First-principles data

Formula & Space group & Functional & Remark & Density of states N(E) averaged over approximately EF ± 0.2 eV [states/eV per atom] \\
\hline
Zn3As2 & Pn-3m, #224 & LAK & doubtful: the cell may not be fully relaxed & 0.114 \\